Cl<sub>3</sub>F in Cmc2<sub>1</sub>, #36 / v2-sregTM (remark: doubtful) / conduction-band effective mass 1.75 mₑ
Co<sub>2</sub>Fe<sub>5</sub>Pd<sub>3</sub> in P2/m, #10 / DFT-r2SCAN / average volume per atom 12.9 Å^3/atom
Re<sub>3</sub>Si in Pm-3n, #223 / DFT-HSE06 / average volume per atom 14.0 Å^3/atom
Ru<sub>3</sub>CoAl<sub>4</sub> in I4/mmm, #139, +1.5% biaxial strain in the (110) plane / vdW-DF3-opt1 / electronic density of states near the Fermi level (within about 0.2 eV) 0.682 states/eV per atom